1. Sc8As3Te3Se in R-3m, no. 166, point defect Te(i)^0, 30 atoms per supercell, pure elements as reference: MACE-MPA-0 (machine-learned potential) formation enthalpy -3.1 eV
2. Cs2ZrSe3 in Cmcm, no. 63, point defect O(i)^0, 24 atoms per supercell, pure elements as reference: DFT-PBEsol formation enthalpy -1.4 eV
3. Ta3Nb5P8 in Amm2, no. 38, point defect V(P)^0 (site 3 of 6), 32 atoms per supercell, pure elements as reference: DFT-r2SCAN formation enthalpy 4.3 eV
4. Co4Ni3 in P63/m, neutral Ni vacancy, 28-atom cell, Ni-rich: DFT-r2SCAN formation enthalpy 1.7 eV
5. As in P-3m1, no. 164, point defect V(As)^0, 36 atoms per supercell, pure elements as reference: PET-OMat-S+D3(BJ) (machine-learned potential) (remark: doubtful: it relaxed to a cell whose proportions differ from the given one's by over 8%) formation enthalpy 1.9 eV
6. Ta3MoS7Se in R3m, no. 160, point defect V(S)^0 (site 4 of 7), 36 atoms per supercell, pure elements as reference: HSE06+D3(BJ) (remark: doubtful: it includes the strain energy of another functional's geometry) formation enthalpy 3.1 eV
7. Cu2SiTe3 in Cm, no. 8, point defect Si(Te)^0 (next to 2 Cu and 2 Si), 30 atoms per supercell, pure elements as reference: DFT-r2SCAN formation enthalpy 1.1 eV
8. PdGeTe in P213, no. 198, point defect Ge(Te)^0, 24 atoms per supercell, pure elements as reference: r2SCAN+rVV10 (remark: doubtful: it includes the strain energy of another functional's geometry) formation enthalpy 1.0 eV
9. LaRhZn11 in P-1, no. 2, point defect H(i)^0, 26 atoms per supercell, pure elements as reference: DFT-HSE06 (remark: doubtful: it includes the strain energy of another functional's geometry) formation enthalpy 0.2 eV
10. Ca4Ag3Ge in R-3m, no. 166, point defect Ge(Ca)^0 (8-fold site), 32 atoms per supercell, pure elements as reference: DFT-r2SCAN formation enthalpy 1.2 eV
11. PdAl6Ge2 in P31m, no. 157, point defect V(Ge)^0, 27 atoms per supercell, pure elements as reference: rVV10 (remark: doubtful: it includes the strain energy of another functional's geometry) formation enthalpy -0.1 eV
12. HfZrCS in R3m, no. 160, point defect S(i)^0, 28 atoms per supercell, pure elements as reference: DFT-HSE06 (remark: doubtful: it includes the strain energy of another functional's geometry) formation enthalpy 5.8 eV